DFT results

Crystal	System	Theory	Effective coordination number of Zr	Mean bond length of Zr [Å]	Effective coordination number of O	Mean bond length of O [Å]
polar orthorhombic (Pca21) ZrO2	(111) film at -2% biaxial strain	r2SCAN+rVV10	6.8	2.133	3.4	2.131